First-principles data

According to r2SCAN, tetragonal Sr2Pt4Sn3As in P-4m2 has a mean Bader charge (Sr) of 1.45 e, a mean Bader charge (Pt) of -1.12 e, a mean Bader charge (Sn) of 0.57 e and a mean Bader charge (As) of -0.14 e.
According to r²SCAN+rVV10, Zn2MnTe3 in Cc has a mean Bader charge (Zn) of 0.60 e, a mean Bader charge (Mn) of 0.96 e and a mean Bader charge (Te) of -0.72 e.
At the r2SCAN level, orthorhombic K2Ag2GeS4 in Fddd shows a mean Bader charge (K) of 0.84 e, a mean Bader charge (Ag) of 0.35 e, a mean Bader charge (Ge) of 1.37 e and a mean Bader charge (S) of -0.94 e.
According to r²SCAN+U, ZnGa2VO6 in C2/c has a mean Bader charge (Zn) of 1.36 e, a mean Bader charge (Ga) of 1.98 e, a mean Bader charge (V) of 2.19 e and a mean Bader charge (O) of -1.25 e.
At the r²SCAN+U level, Ba2Cu2CoAmO7 in Pmm2 shows a mean Bader charge (Ba) of 1.56 e, a mean Bader charge (Cu) of 1.11 e, a mean Bader charge (Co) of 1.26 e, a mean Bader charge (Am) of 2.19 e and a mean Bader charge (O) of -1.25 e.
According to r2SCAN, orthorhombic LaNiIrAl5 in Imm2 has a mean Bader charge (La) of 1.50 e, a mean Bader charge (Ni) of -3.53 e, a mean Bader charge (Ir) of -4.65 e and a mean Bader charge (Al) of 1.34 e.
At the r²SCAN+rVV10 level, hexagonal KPbSb in P63mc shows a mean Bader charge (K) of 0.76 e, a mean Bader charge (Pb) of -0.01 e and a mean Bader charge (Sb) of -0.74 e.
According to r2SCAN, orthorhombic Pt2CoGe in Fmmm has a mean Bader charge (Pt) of -0.54 e, a mean Bader charge (Co) of 0.45 e and a mean Bader charge (Ge) of 0.64 e.
According to r2SCAN, tetragonal NaCr2PaO8 in I-4m2 has a mean Bader charge (Na) of 0.90 e, a mean Bader charge (Cr) of 2.11 e, a mean Bader charge (Pa) of 3.02 e and a mean Bader charge (O) of -1.02 e.
At the r2SCAN level, orthorhombic V2Rh5Ge in Pbam shows a mean Bader charge (V) of 1.27 e, a mean Bader charge (Rh) of -0.57 e and a mean Bader charge (Ge) of 0.34 e.
According to r2SCAN, tetragonal Sr2Rh4ZnSb3 in P-4m2 has a mean Bader charge (Sr) of 1.41 e, a mean Bader charge (Rh) of -0.78 e, a mean Bader charge (Zn) of 0.27 e and a mean Bader charge (Sb) of 0.01 e.
At the r2SCAN level, rhombohedral MnCu6Au12 in R-3 shows a mean Bader charge (Mn) of 1.10 e, a mean Bader charge (Cu) of 0.36 e and a mean Bader charge (Au) of -0.27 e.